{"compound": "a free-standing (100) film of 6 cation layers cut from antipolar orthorhombic (Pbca) HfO2", "system": "indexed on a 10.0 × 5.2 × 5.0 Å cell, with 2 HF taken up on each face per 26 Å² cell", "method": "PBEsol on r²SCAN+rVV10 geometries", "remark": "not checked against measurements; the bare film is only metastable", "ΔE_ads per HF vs. the bare slab (exothermic if negative) [eV]": -2.280}
{"compound": "HfO2/SiO2 on (001) Si0.75Ge0.25 coherently strained to silicon", "system": "Si atom (bonded to 1 H at 1.46 Å and 3 O at 1.63 Å; bonded to the added H; 2.1 Å into the amorphous SiO2 from the Si0.75Ge0.25/SiO2 interface at the channel's lower face) at interstitial H (charge -1; 2.0 Å into the amorphous SiO2 from the Si0.75Ge0.25/SiO2 interface at the channel's lower face) in a stack", "method": "HSE06 ΔSCF", "remark": "atoms' shifts narrowly missed their lab check; one small model of the interface; the alloy is an ordered stand-in; atoms move off their sites; the frozen core made Si's shifts 12% too large in test molecules; includes this model's interface dipole", "Si 2p binding energy shift referenced to the average in the interior of defect-free Si0.75Ge0.25 [eV]": 3.10}
{"compound": "uncovered Al(111) surface", "system": "reaction Si2H6 → SiH3* + SiH3* (dissociative adsorption), 1.10 nm² simulation cell", "method": "RPBE//r²SCAN+rVV10", "remark": "r2SCAN+rVV10 missed its lab check on barriers; a lower path may exist", "surface reaction barrier from the adsorbed reactant, E_act [eV]": 1.27, "energy of the transition state above the separated reactants [eV]": 1.41, "max(E_j − E_i) over all states i and later states j of the reaction path [eV]": 1.41}
{"compound": "the aqueous cleavage of the Si-O bond of Si(OH)2F-OSiH3 (a cluster model of SiO2) by water", "system": "2 further explicit waters, in pure water, associative path", "method": "r²SCAN-D4/SMD//B3LYP-D4", "remark": "this method missed its lab check", "ΔG(separated reactants → product complex) at 25 °C [kJ mol⁻¹]": 16.1}
{"compound": "interstitial H near the orthorhombic HfO2(100)/amorphous SiO2 interface", "system": "6.4 Å into the amorphous SiO2 from interface 1, bonded to 1 O at charge +1, bonded to 1 Si at charge -1, Fermi level at the VBM of orthorhombic HfO2, against H2 molecules", "method": "DFT (r2SCAN)", "remark": "one site in one model; not checked against measurements", "defect formation energy in charge state +1 [eV]": -1.59}
{"compound": "beta-Ga2O3", "space_group": "C2/m", "system": "Ag on Ga's site, charge +1, spin 1/2, on the Ga site with 6 O at a mean 2.00 Å, about C1 symmetry, nucleus: Ga with 6 O at 1.93 to 2.04 Å, 4.97 Å from the atom with the most spin", "method": "hybrid DFT (HSE06)", "remark": "the isotropic part lacks core polarization", "isotropic hf interaction constant a of ⁶⁹Ga [MHz]": -21.5, "dipolar hyperfine coupling T(⁶⁹Ga) (A∥ = A_iso + 2T) [MHz]": 0.58}
{"compound": "WS2", "system": "primary knock-on sulfur atom, 2H phase, CN = 3 (W), 150-atom supercell, T = 0 K, r2SCAN+rVV10 lattice parameters, v₀ ∥ [-1 0.24 0.76 0.03], 38° from a bond axis, miss distance 0.9 Å to the S atom 3.0 Å ahead, single MD trajectory, 20.6 eV PKA", "method": "PBEsol on r²SCAN geometries", "remark": "not checked against measurements", "excess potential energy ΔE_pot over the pristine lattice at the trajectory's highest-energy snapshot [eV]": 15.19}
{"compound": "P42/nmc tetragonal ZrO2:(Sc,Cl), Sc on 6.25% of cation sites, Cl on 3.12% of anion sites", "system": "fully relaxed, single Zr30Sc2O62Cl2 SQS", "method": "r²SCAN+rVV10", "remark": "not checked against measurements; the tetragonal cell is distorted, and is tetragonal only on average", "⟨ε_∞⟩": 5.07}
{"compound": "OH-terminated 4H-SiC(0001) (one OH per surface Si atom)", "system": "band of the bend of OH bonded to Si (mixed with the Si-O stretch of OH bonded to Si; the 4th highest in wavenumber of 4 such; one mode per cell) at the reacting site after the step O-H* + Hf(NMe2)4 → O-Hf(NMe2)3* + HNMe2, slab model with a cell area of 1.0 nm²", "method": "r²SCAN+rVV10", "remark": "not checked against measurements; an idealized termination; the product may have lower forms", "infrared band strength per cell for out-of-plane polarisation [km/mol]": 0.9}
{"compound": "gallium-doped Hf0.5Zr0.5O2 in the polar Pca2_1 phase, Ga on 12.5% of cation sites with compensating V_O on 3.12% of O sites", "system": "(001) film biaxially strained by 0%, one Hf14Zr14Ga4O62 SQS, P reversal in 32 f.u., lowest path found, path unconstrained", "method": "DFT (LDA)", "remark": "not checked against measurements", "ferroelectric switching energy barrier [meV per formula unit]": 58.7}
{"compound": "bare hexagonal La2O3(0001)", "system": "etch step COF2(g) → COF (on 1 La and 1 O) + F (on 3 La), with the surface's La-O formed (COF2 breaking its C-F bond), 1.20 nm² cell", "method": "r²SCAN+rVV10", "remark": "the path starts from an adduct; the saddle covers only a later part of the step", "vibrational zero-point correction to ΔE‡ with respect to the pre-reaction adsorption complex [eV]": -0.01}
{"compound": "S at the (21-31) twin boundary in hcp Ru", "system": "most stable site, one solute atom per 0.93 nm²", "method": "DFT (r2SCAN)", "shortest S–Ru interatomic distance involving the solute [Å]": 2.20, "QTAIM charge of the S solute [e]": -0.56, "Voronoi atomic volume of segregated S [Å³]": 11.7}
{"compound": "HfN", "space_group": "Fm-3m", "system": "freestanding nanowire (growth direction [111], diameter 0.43 nm), 10 atoms per unit cell, composition Hf5N5", "method": "RPBE on rescaled r²SCAN geometries", "maximum atomic magnetic moment [μB]": 0.19, "lowest signed atom-resolved magnetic moment (positive along the largest moment) [μB]": -0.03, "net magnetic moment per 10-atom cell (sum of atomic moments) [μB]": 0.61}
{"compound": "a-SiOₓ (x = 1.5, Si44O66 model)", "system": "reaction Si-O + H2 → Si-H + H-O of one molecule with one Si-O bond, typical-bond average, N = 3", "method": "r²SCAN on r²SCAN+rVV10 geometries", "remark": "the same calculation in r2SCAN+rVV10 missed its lab check on reaction energies; the glass is a bond-switching model; at some sites the attacked bond doesn't fully break", "reaction energy relative to the gas-phase molecule and the pristine glass (negative = exothermic) [eV]": 1.77}
{"compound": "β-Si3N4(10-10) with 4.5 NH2 and 4.5 NH per nm²", "system": "band of the scissor of NH2 bonded to Hf and Si (mixed with the scissor of NH2 bonded to Si; one mode per cell) at the reacting site after the step N-H* + HfCl4 → N-HfCl3* + HCl, 1.3 nm² cell", "method": "r²SCAN+rVV10", "remark": "the product may have lower forms", "band composition (share of the assigned motion) [%]": 49}
{"compound": "In2O3 (amorphous)", "system": "O atom (of a hydroxyl; neighbours In at 2.22 Å (which has 5 O), In at 2.30 Å (6 O), In at 2.38 Å (6 O); H at 0.980 Å; 0.98 Å from the defect) at interstitial H (charge +1; as a hydroxyl; nearest metals In at 2.4 Å, In at 2.6 Å, In at 2.7 Å, In at 2.9 Å and In at 3.0 Å), broadened by 1 eV, energy scale aligned to the experimental peak of ZnO", "method": "r²SCAN with a full core hole", "remark": "such values missed their lab check; a learned potential made the glass", "O K-edge onset energy (σ = 0.25 Mb) [eV]": 533.00, "normalized first moment of the O K-edge XAS spectrum over 528–548 eV [eV]": 539.15, "O K-edge XAS peak position (1st of 2 peaks) [eV]": 537.4, "O K-edge NEXAFS peak energy (2nd peak out of 2) [eV]": 546.4}